DFT results

Sr$_{2}$NbZrO$_{6}$ (#123) was studied in GGA-PBE (remark: doubtful: it includes the strain energy of another functional's geometry), where its formation energy equals -3.14 eV per atom.

Within DFT-LDA, Pb7GeO8 (Cm) (remark: doubtful: it includes the strain energy of another functional's geometry) is found to have a formation energy of -1.27 eV per atom.

Within SevenNet-0 (machine-learned potential), PtCuAl$_{2}$ (#123) is found to have a formation energy of -0.62 eV per atom.

TaMoS$_{3}$Te (#156) was studied in DFT-LDA, where its formation energy equals -0.86 eV per atom.

Within optB88-vdW, InSbSeTe$_{2}$ (#160) is found to have a formation energy of -0.29 eV per atom.

MoReS$_{4}$ (#187) was studied in GGA-PBE (remark: doubtful: it includes the strain energy of another functional's geometry), where its formation energy equals -0.57 eV per atom.

ordered Ti$_{0.5}$Zr$_{0.5}$WSi$_{2}$ (#25) was studied in rVV10 (remark: doubtful: it includes the strain energy of another functional's geometry), where its formation energy equals -0.14 eV per atom.

Within TPSS, HgZnO2 (R3m) (remark: doubtful: it includes the strain energy of another functional's geometry) is found to have a formation energy of -0.74 eV per atom.